DFT results

LDA predicts that Ga₂SbTeSe₃ [Cm, monoclinic] (remark: doubtful: it includes the strain energy of another functional's geometry) has an E_mix (ref. Ga₂SbSe₄ and Ga₂SbTe₄, both I4/m) of -3.885 meV/atom.